| Crystal | Space group | Case | Theory | Density of states within about 0.4 eV of the Fermi level [states/eV per atom] |
|---|---|---|---|---|
| NbHfCN | R3m | - | DFT (PBE) | 0.319 |
| antifluorite magnesium plumbide | - | Al replacing Pb (Al_Pb), 25% Al substitution | PBE+D3 | 0.270 |